Simulation summary

Formula; Space group; System; Functional; Remark; Result
the gas-phase dissociative ionization e⁻ + CHI → CI⁺ + H + 2 e⁻; -; -; B2GP-PLYP-D3(BJ)//ωB97X-D3(BJ); "this method's mean absolute error is over its lab check's limit; a ground state's spin is unsure"; thermochemical threshold energy at 0 K 11.84 eV
Lu3NiGa5; No. 189; cell and coordinates from the r²SCAN meta-GGA; r2SCAN + Boltzmann transport with a constant mean free path; not checked against measurements; "transverse orbital magnetoresistance Δρ/ρ (averaged over three axes, with field times mean free path at 100 T nm) 2.5 %; transverse orbital magnetoresistance Δρ/ρ (averaged over three axes, with field times mean free path at 1000 T nm) 70 %; longitudinal orbital magnetoresistance Δρ/ρ (averaged over three axes, with field times mean free path at 100 T nm) 0.99 %; longitudinal orbital magnetoresistance Δρ/ρ (averaged over three axes, with field times mean free path at 1000 T nm) 18 %"
CO adsorbed on Si-terminated tetragonal MoSi2(112) precovered with 12.1 O per nm²; -; 1.24 nm² cell; rev-vdW-DF2; "the surface itself rearranges; the layer has a lower arrangement that the search missed; may include a further rebuilding of the surface"; "shortest bond from adsorbate C to surface Mo 2.02 Å; C-O bond length within the adsorbate 1.16 Å"
nickel monosilicide (NiSi); No. 62; B bound to the Ni vacancy, boron with 4 Si and 1 Ni in its coordination shell; r2SCAN+rVV10 on rescaled r2SCAN geometries; not checked against measurements; "binding energy of interstitial B to the vacancy (positive if they attract, without zero-point energy) 1.18 eV; binding energy of interstitial B to the vacancy (positive if they attract, with zero-point energy from r2SCAN) 1.17 eV"
single gas-phase pair of neutral Ti and V atoms; -; lowest-lying state found, unrestricted orbitals; scalar-relativistic Hartree-Fock; unlike r2SCAN's; "net number of unpaired spins (1.1 Å apart) 3; net number of unpaired spins (1.2 Å apart) 3; net number of unpaired spins (1.3 Å apart) 3; net number of unpaired spins (1.4 Å apart) 3; net number of unpaired spins (1.5 Å apart) 1; net number of unpaired spins (1.6 Å apart) 1"
amorphous InGaZnO4 (cooled at 3 K/ps); -; O atom (bonded to 1 Ga and 3 Zn at 1.85 to 2.05 Å), defect-free, quenched sample 1; r2SCAN; "such values missed their lab check; a learned potential made the glass"; "quadrupole coupling C_Q of ¹⁷O 2.21 MHz; field-gradient asymmetry η 0.26"
bixbyite In2O3; Ia-3; Se on O's site; r2SCAN with HSE06 band edges; "an unsure finite-size correction; the host's gap may be too narrow"; "transition level above valence band (+4/+2) 1.09 eV; transition level below conduction band (+4/+2) 1.51 eV"
a-In–Ga–Zn–O with cation ratio In:Ga:Zn = 1:4:1; -; "Ga atom (neighbours O at 1.84, 1.86, 1.86 and 1.87 Å; nearest metal Ga at 3.06 Å; 4.41 Å from the defect) at an O vacancy (charge +1; the missing O was bonded to 1 In and 2 Ga; nearest metals In at 1.6 Å, Ga at 2.6 Å, Ga at 3.1 Å, Zn at 3.3 Å and Ga at 3.4 Å)"; HSE06 on r2SCAN geometries; "not checked against measurements; a learned potential made the glass; this method's Ga and In couplings were 30 to 70% too small in two measured radicals; the isotropic part lacks core polarization; this form is never the stable one in HSE06"; "isotropic ⁶⁹Ga hyperfine coupling 45.2 MHz; principal ⁶⁹Ga hyperfine value (smallest in size) 43.6 MHz; principal ⁶⁹Ga hyperfine value (middle in size) 43.9 MHz; principal ⁶⁹Ga hyperfine value (largest in size) 48.2 MHz"
amorphous In-Zn oxide (In:Zn = 1:3); -; "O atom (neighbours Zn at 1.92 Å (which has 4 O), Zn at 2.02 Å (4 O), Zn at 2.04 Å (4 O), In at 2.16 Å (5 O); 2.46 Å from the defect) at interstitial H (charge 0; as H on metal; nearest metals Zn at 1.8 Å, Zn at 1.8 Å, Zn at 2.4 Å, Zn at 3.0 Å and Zn at 3.1 Å)"; LAK on r2SCAN geometries; "a learned potential made the glass; the structure isn't a minimum in HSE06; this form is never the stable one in HSE06"; "net s spin on the atom (in its PAW sphere) 0.003 electrons; net p spin on the atom (in its PAW sphere) 0.091 electrons"
complex between the products RuO(NH2NH)F3 and HF of the gas-phase RuOF4 + N2H4 protolysis; -; singlet state; PBE0-D3(BJ)//ωB97X-D3(BJ); "not checked against measurements; spin-contaminated"; enthalpy at 298 K relative to the separated reactants -187.3 kJ/mol
zirconium diboride (ZrB2); No. 191; Mo_i diffusion; PBEsol on r2SCAN geometries; "not checked against measurements; may not be converged with the cell's size"; solution energy at the highest saddle (against bulk Mo) 13.77 eV
gaseous TaEtCl4⁻; -; doublet, anion of: tetrachloro(ethyl)tantalum; ωB97X-D3(BJ); -; zero-point energy 1.884 eV
tungsten mononitride (WN); No. 221; F_i diffusion, at rest F takes a site of N and pushes that atom out, under 1 bar each of HF and H2, as if the solution stayed dilute and no compound formed; RPBE + harmonic transition-state theory on rescaled r2SCAN geometries and vibrations; "not checked against measurements; the lowest interstitial has a host atom off its site, which may take a high barrier to reach; in the undisturbed crystal it would dissolve less, bind to vacancies much more strongly and perhaps move faster; a lower path may have been missed; reaching this path from the most stable site may cost more"; "log10 of the permeability in atoms/(m s) (100 °C) -71.1; log10 of the permeability in atoms/(m s) (400 °C) -31.6; log10 of the permeability in atoms/(m s) (800 °C) -13.3"
zinc and molybdenum co-doped zinc blende AlN, 6.25 at.% Zn and 2.08 at.% Mo on the cation sublattice; -; stress-free, Al44Zn3MoN48 SQS supercell, one configuration; PBEsol; not checked against measurements; energy relative to the wurtzite phase 25.9 meV per formula unit
amorphous In-Ga-Zn oxide (In:Ga:Zn = 4:2:3); -; O atom (bonded to 1 In, 1 Ga and 2 Zn at 1.88 to 2.34 Å), defect-free, quenched sample 3; HSE06 on r2SCAN geometries; "such values missed their lab check; a learned potential made the glass"; quadrupole coupling C_Q of ¹⁷O -1.36 MHz
bare W(110); -; reaction Mo(NtBu)2(NMe2)2 → Mo(NtBu)(NMe2)2* + NtBu* (Mo(NtBu)2(NMe2)2 = bis(tert-butylimido)bis(dimethylamido)molybdenum), 1.48 nm² cell; r2SCAN+rVV10; "other bonds change too; the saddle covers only part of the step"; "Bader charge of the reacting Mo atom at the transition state 1.20 e; Bader charge of the reacting N atom at the transition state -1.21 e"
an O vacancy with added S near the interface of amorphous Al2O3 on amorphous InGaZnO4; -; 0.6 Å into the amorphous Al2O3 from interface 1; HISS; "one site in one model; a lower structure may be missing; includes a wider rearrangement of the stack; its depth differs with its charge; not checked against measurements"; "binding energy (positive if bound) relative to a free S atom (Fermi level at the VBM of amorphous InGaZnO4) 5.21 eV; binding energy (positive if bound) relative to a free S atom (Fermi level at mid-gap of amorphous InGaZnO4) 1.66 eV"
O vacancy near the amorphous-Al2O3/bixbyite-In2O3(001) interface; -; d = 1.9 Å from interface 1 into a-Al2O3, local coordination 3 × Al; r2SCAN; "one site in one model; one charge is only metastable; includes a wider rearrangement of the stack; not converged with the cell's size; a lower structure may be missing; the same calculation in HSE06 missed its lab check"; transition level above valence band of bixbyite In2O3 (+2/0) 3.59 eV
amorphous MoO3 with an OH density of 4.1 nm⁻², as a model of native Mo oxide; -; "reaction [C4H9S]* + MoO2Cl2 → Cl* + [C4H9S]MoO2Cl at a full inhibitor layer of butanethiol (bound by BuSH + OH* → C4H9S* + H2O; 4.1 per nm²), less one molecule per cell,, surface cell area 1.46 nm²"; rev-vdW-DF2//r2SCAN+rVV10; "not checked against measurements; its electronic state is in doubt; one patch of a glass that a learned potential made"; reaction energy (from the separated reactants to the separated products) 0.23 eV
gaseous NbH(NH2)Cp(CO)3; -; -; ωB97X-D3(BJ); -; dipole moment 2.12 D
gaseous Sn(OiPr)4; -; -; PBE0-D3(BJ); -; "dipole moment 0.01 D; HOMO energy -7.60 eV; computed HOMO-LUMO gap 6.78 eV; zero-point energy 1030.3 kJ/mol; standard entropy at 298 K 669 J/(mol K); harmonic wavenumber of the strongest infrared band 1163 cm-1"
CH2C_ads on iridium (211); -; -; rev-vdW-DF2; this method missed its lab check; formation energy (against CH4(g) and H2(g)) 1.34 eV
monoclinic hafnium oxide; No. 14; interstitial iridium (Ir_i), defect charge of +1; r2SCAN; -; "Bader charge of O (one atom 3.4 Å from the defect's centre) -1.36 e; Bader charge of O (mean over 2 atoms 4.2 Å from the defect's centre) -1.34 e"
freestanding (101)-oriented ZrO2 thin film 4 cation layers thick, cut from the ferroelectric orthorhombic Pca2_1 phase; -; polar axis: c, adsorbates: none; PBEsol on r2SCAN+rVV10 geometries; not checked against measurements; "energy of the crystal that it was cut from relative to the bulk monoclinic (P21/c) phase 52.3 meV per cation; vacuum level at the polarization's positive face minus that at its negative face -0.91 eV"